RPBE on rescaled PBEsol geometries gives the A step, running along a close-packed direction and exposing a square microfacet, on Ti-terminated (111) terraces of titanium nitride (TiN) in Fm-3m, cubic (step one layer high on vicinal (335) (terraces 9.5 Å), unreconstructed, termination second lowest in PBEsol energy at midway chemical potentials, lowest-coordinated atom Ti with 3 neighbours, 0.33 more N atoms per period than bulk and terraces) (remark: such dipoles came out smaller than the few measured ones) a step-induced dipole moment μ per edge repeat (μ > 0 lowers the work function) of 0.458 D. DD-PBE0 on HSE06 geometries predicts that substitutional Zn on the Mg site (Zn_Mg) in magnesium oxide (MgO) (charge +1, spin 1/2, about D2h symmetry, nucleus: Mg with 6 O at 2.06 to 2.23 Å, 2.23 Å from the atom with the most spin, mean of 2 alike) (remark: the isotropic part lacks core polarization) has an isotropic hyperfine constant a(²⁵Mg) of 1.68 MHz and a b(²⁵Mg) = (A∥ − a)/2 of -0.29 MHz. r²SCAN+rVV10 predicts that the (11-20) surface of α (corundum, R-3c) Ga2O3 (bare, most favorable termination located) (remark: not checked against measurements) has a surface free energy of 1.91 J/m2. G0W0@ωB97X-D3(BJ)//ωB97X-D3(BJ) gives gaseous Pt(OAc) (name: (acetato)platinum) (remark: not checked against measurements) a binding energy of the occupied level numbered 13 from the HOMO, degenerate sets counted once of 14.0 eV, a binding energy of the occupied level numbered 14 from the HOMO, degenerate sets counted once of 14.5 eV, a binding energy of the occupied level numbered 15 from the HOMO, degenerate sets counted once of 16.0 eV, a binding energy of the occupied level numbered 16 from the HOMO, degenerate sets counted once of 16.2 eV, a binding energy of the occupied level numbered 17 from the HOMO, degenerate sets counted once of 16.5 eV and a binding energy of the occupied level numbered 18 from the HOMO, degenerate sets counted once of 18.3 eV. ωB97M-V//ωB97X-D3(BJ) gives the exchange reaction GaF3(g) + BBr3(g) → GaBrF2(g) + BBr2F(g) (remark: not checked against measurements) a reaction enthalpy ΔH_r (298 K) of -118.2 kJ/mol, a Gibbs free energy change for the reaction at 100 °C and 1 bar of -124.9 kJ/mol, a Gibbs free energy change for the reaction at 200 °C and 1 bar of -126.6 kJ/mol, a Gibbs free energy change for the reaction at 300 °C and 1 bar of -128.3 kJ/mol and a Gibbs free energy change for the reaction at 400 °C and 1 bar of -129.9 kJ/mol. r²SCAN+rVV10 predicts that an unsupported (111) thin film of fluorite-structured CeO2 (Fm-3m) with 5 cation layers (3 HCl adsorbed on each surface per 51 Å² cell) (remark: not checked against measurements; sensitive to the arrangement of H) has a magnitude of the vacuum potential step across the slab of 0.00 eV and an IE shift vs. bare film (from bulk E_v, avg. of both faces) of 1.75 eV. binary-encounter-Bethe (BEB) theory on G0W0 levels//ωB97X-D3(BJ) predicts that gaseous MnCp(OH) (name: (cyclopentadienyl)(hydroxo)manganese) (remark: not checked against measurements) has a total electron impact ionisation cross-section at 70 eV of 17.5 Å², a total electron impact ionisation cross-section at 100 eV of 17.4 Å², a total electron impact ionisation cross-section at 200 eV of 14.3 Å², a total electron impact ionisation cross-section at 500 eV of 8.73 Å² and a total electron impact ionisation cross-section at 1000 eV of 5.39 Å². r²SCAN predicts that substitutional Rh on the Ti site (Rh_Ti) in rutile O2Ti (net magnetization 3 μB (q = +2), 2 μB (q = +1)) (remark: depends on the cell's size) has a mass-weighted lattice relaxation ΔQ between the +2 and +1 charge states of 1.96 amu^½ Å and a max. atomic displacement, +2/+1 of 0.10 Å. r²SCAN on r²SCAN+rVV10 geometries gives a freestanding (101)-oriented HfO2 thin film 8 cation layers thick, cut from the ferroelectric orthorhombic Pca2_1 phase (polar axis: c, cell area: 36 Å², adsorbed H2O: 1 per face, H⁺ moved from positive to negative face: 1) (remark: not checked against measurements; the bare film is only metastable) a ΔE per cell for H2O uptake by the bare film (ΔE < 0 is favorable) of -5.314 eV. RPBE predicts that one Pd adatom on O/W(110) (θ_O = 0.5 ML, 2×1 order, O in threefold hollows) (adsorbed without reacting with the surface) (remark: the same calculation in r2SCAN+rVV10 missed its lab check) has a binding energy relative to the free atom (positive = bound) of 3.07 eV. r²SCAN predicts that a Zn atom (with a share of the trapped electrons; neighbours O at 2.05, 2.05 and 2.08 Å; nearest metal Ga at 2.59 Å; 1.52 Å from the defect) at an O vacancy with one H 2.4 Å away (charge -1; as H on metal; the missing O was bonded to 1 Ga and 2 Zn; the metals nearest to the vacant site are Zn at 1.5 Å, Ga at 1.6 Å, Zn at 1.6 Å, Zn at 3.5 Å and Ga at 3.6 Å) in InGaZnO4 in a low-density amorphous state at 5.24 g/cm³ (remark: a learned potential made the glass; metals trap two of the electrons, and in HSE06 such forms are almost never as stable as charge +1) has an excess s-electron population in the atomic sphere over that of the same atom in the absence of the defect of 0.05. rev-vdW-DF2 predicts that dimethylamine adsorbed on clean TaC(100) (coverage 0.78 × 10¹⁴ cm⁻², molecular state) (remark: the same calculation in r2SCAN+rVV10 missed its lab check) has an energy of adsorption, negative when adsorption is favorable of -1.30 eV. rev-vdW-DF2 predicts that the reaction Ru(CH3NC(CH3)NCH2)(Me-amd)* → Ru(Me-amd)* + CH3NC(CH3)NCH2* on Ru(10-15) (Me-amd: N,N'-dimethylacetamidinate) (remark: this method missed its lab check) has a forward barrier E_a,fwd, referenced to the adsorbed reactant of 0.16 eV. LAK on r²SCAN geometries gives an O atom (bonded to 1 Ga and 2 Zn; 3.38 Å from the defect) at an O vacancy (charge +2; the missing O was bonded to 2 Ga and 2 Zn; nearest metals Ga at 2.2 Å, Zn at 2.4 Å, Zn at 2.5 Å, Ga at 2.6 Å and Ga at 3.2 Å) in amorphous ternary oxide containing gallium and zinc in a mole ratio of 1 to 1 (remark: such values missed their lab check; a learned potential made the glass) a ¹⁷O C_Q of 3.83 MHz. r²SCAN + one-dimensional multiphonon theory with HSE06 coupling gives interstitial B (B_i) in alpha-quartz O2Si in P3_221, trigonal (spin magnetic moments of 1 and 0 μB in charge states +2 and +1, respectively, metastable in charge state +1) (remark: one charge is never the lowest (negative U); one vibration describes it poorly; the repulsion is overstated; such values missed their lab check badly, and real capture can be far faster) a direct non-radiative multiphonon capture cross-section for holes at room temperature, defect initially in charge state +1 of 2.1e-24 cm². r²SCAN gives an O atom (bonded to 3 In and 1 Ga; 3.45 Å from the defect) at an O vacancy with one H 2.6 Å away (charge -1; as H on metal; the missing O was bonded to 2 In and 2 Zn; the metals nearest to the vacant site are Zn at 1.6 Å, In at 1.9 Å, In at 2.1 Å, Zn at 2.5 Å and Zn at 3.5 Å) in amorphous InGaZnO_x (In/Ga/Zn molar ratio 2/1/1) (remark: not checked against measurements; a learned potential made the glass; metals trap two of the electrons, and in HSE06 such forms are almost never as stable as charge +1; without the cell's charged background, about 0.2 eV higher per unit of positive charge; with the core hole its sign may differ) a ΔE_B(O 1s, initial state) with respect to the pristine-film O average of 0.53 eV and an initial-state O 1s core-level shift (CLS) from the same atom's binding energy in the pristine structure of 0.10 eV. r²SCAN gives Al3Sc intermetallic in Pm-3m, cubic (L12, (001)[100] shear, remaining stress components relaxed to zero) a relative volume change at 21% shear strain of 4.4 %. PBEsol on HSE06 geometries predicts that an Y–Ga defect pair (Y_Hf–Ga_Hf) in ordered Hf0.5Zr0.5O2 in Pc, monoclinic (polar orthorhombic phase, Hf and Zr in alternate (001) planes, charge -1, spin 1/2, about C1 symmetry, nucleus: O with 2 Hf at 2.05 to 2.14 Å and 1 Zr at 2.16 Å, 4.98 Å from the atom with the most spin) (remark: a lower, rearranged state exists) has a ¹⁷O Fermi contact term of -3.43 MHz, a uniaxial hyperfine constant b of the oxygen-17 nucleus (A∥ = a + 2b) of -7.28 MHz, a ¹⁷O C_Q of 0.74 MHz and a Voronoi spin population of the atom of 0.046 electrons. optB86b-vdW on r²SCAN geometries gives Sc solute in zirconium boride (ZrB2) in P6/mmm, hexagonal (chemical potentials bounded by the elemental phases or spontaneous vacancy formation, competing compounds not considered) (remark: the same calculation in r2SCAN missed its lab check; may not be converged with the cell's size; this route is in doubt) a Zr-rich equilibrium activation enthalpy of diffusion via V_Zr, with its most stable site as the zero of energy of 11.41 eV and an activation energy for Zr-vacancy-mediated diffusion at equilibrium under B-rich conditions, referenced to the most stable site of 8.25 eV. r²SCAN gives an In atom (bonded to 5 O at 2.07 to 2.20 Å) in amorphous InGaZnO_x (In/Ga/Zn molar ratio 1/4/1) (quenched sample no. 6, free of defects) (remark: such values missed their lab check, which had only other elements; a learned potential made the glass) a C_Q(¹¹⁵In) of 179 MHz and a η (EFG) of 0.77. DD-PBE0 on HSE06 geometries gives a vacancy–Mn defect pair (V_N–Mn_Ga) in gallium nitride (GaN) (charge +2, spin 3/2, about Cs symmetry, nucleus: Ga with 4 N at 1.93 to 1.95 Å, 3.24 Å from the atom with the most spin, mean of 2 alike) (remark: may be spin-contaminated) a ⁶⁹Ga quadrupole coupling constant of -6.59 MHz and a Voronoi spin population of the atom of 0.014 electrons. HSE06 on r²SCAN+rVV10 geometries gives charge-compensated Ag-doped tetragonal HfO2 (P42/nmc) with Ag on 6.25% of cation sites and vacancies on 4.69% of O sites (no applied stress, one SQS realization with cell contents Hf30Ag2O61) (remark: not checked against measurements; the tetragonal cell is distorted, and is tetragonal only on average) a HOMO energy relative to the polar Pca2_1 phase, anion-aligned of 0.19 eV and a conduction band edge relative to that of the polar Pca21 phase, with levels aligned at the anions of 0.58 eV. r²SCAN+rVV10 gives an unsupported 6-cation-layer ZrO2 (-111) slab cleaved from the monoclinic P21/c phase (2 substitutional Lu (Zr site, second cation layer) and 1 V_O per 44 Å² supercell, clean slab) (remark: not checked against measurements; includes a move of the O vacancy to the surface; the k-mesh can miss a band edge; 4f levels left out) an ionization potential (IP) at the face nearest the dopants of 6.13 eV, an ionization energy at the surface far from the dopants of 6.84 eV, an electron affinity (EA) at the face closest to the dopants of 2.23 eV, an EA (far face) of 2.94 eV and a calculated energy gap (counting any surface states) of 3.9 eV. r²SCAN predicts that P21/c monoclinic ZrO2 with cation-site Y (3.12%) and anion-site H (1.56%) (no applied stress, one SQS realization with cell contents Zr31YO63H) (remark: not checked against measurements) has a mean high-frequency relative permittivity of 4.83. r²SCAN predicts that the 12 O atoms (those within 4 Å of the defect) at an O vacancy (charge +2; the missing O was bonded to 1 Ga and 3 Zn; nearest metals Zn at 1.7 Å, Zn at 2.4 Å, Ga at 2.4 Å, Zn at 3.0 Å and Ga at 3.3 Å) in amorphous In-Ga-Zn oxide (In:Ga:Zn = 1:1:2) (remark: not checked against measurements; a learned potential made the glass; includes a lasting rearrangement of the glass; without the cell's charged background, about 0.2 eV higher per unit of positive charge) has an initial-state ⟨E_B(defect) − E_B(no defect)⟩ for the O 1s level of the same atoms of 0.09 eV. HSE gives a Si–As defect pair (Si_B–As_B) in zinc-blende AsB (energetically preferred configuration in each charge state) (remark: the pair may not be bound; it may have changed its form; not checked against measurements) a (+1/0) transition level above the valence band maximum under -2% biaxial (001) in-plane strain, for the lowest-energy orientation of 1.166 eV, a (+1/0) transition level above the valence band maximum under +2% biaxial (001) in-plane strain, for the lowest-energy orientation of 1.215 eV and a Fermi level above E_V at which the stable charge state changes between +1 and 0, for the lowest-energy defect orientation at +1% strain under uniaxial stress along [110] of 1.394 eV. RPBE on r²SCAN geometries predicts that La on Al's site in RhAl in Pm-3m (remark: not checked against measurements) has a dissolution energy of La with elemental bulk La and Al as reference states of 3.27 eV. GGA-PBEsol predicts that F at the asymmetric 60° grain boundary (-9 3 4)/(-5 -1 20) in C11b MoSi2 (lowest-energy configuration found, 3.32 solute atoms/nm²) (remark: not checked against measurements; the solute changed the boundary's structure; counted from an added atom in the bulk, though it's lower there on a host's site; may not be converged with the cell's size; a lower structure may exist) has a segregation energy from an interstitial site in bulk MoSi2 (negative if bound) (mean per solute atom) of -4.41 eV. rev-vdW-DF2 predicts that a single Nb adatom on monolayer 1T-ZrS2 (remark: the same calculation in r2SCAN+rVV10 missed its lab check on barriers) has a lowest hopping diffusion barrier of 1.212 eV. PBEsol on HSE06 geometries predicts that Ga on Al's site next to a vacancy of O in alpha-Al2O3 in R-3c (charge -1, spin 1/2, about C1 symmetry, nucleus: Al with 5 O at 1.87 to 2.02 Å, 2.59 Å from the atom with the most spin) has a ²⁷Al C_Q of -6.71 MHz and a Voronoi spin population of the atom of 0.222 electrons. r²SCAN predicts that Ti migration by the vacancy mechanism in Pd2Si in P-62m (on Pd's site, paired with a vacancy of Pd) (remark: not checked against measurements; activation energies built on it missed their lab check) has an in-plane migration barrier, (001) plane of 1.32 eV and a highest saddle-point energy for solute jumps, relative to the most stable solute–vacancy pair of 1.32 eV. r²SCAN + T-matrix predicts that P on N's site in beta-Si3N4 in P63/m (6h N site, charge +1, 1 unpaired electron) (remark: not checked against measurements; the defect's scattering is probably a little low; a charged defect's resonance can depend on the cell's size; leaves out scattering by the defect's spin or reorientation; this method makes the pure crystal's conductivity far too high) has a minimum resonant phonon-scattering frequency, sharp or broad, from the phase shifts δ(ω) of 3.0 THz.